DFT results

GGA-PBE predicts that the sodium nickel manganese oxide Na₃NiMn₂O₆ (space group C2) has an average volume per atom of 10 Å³ per atom.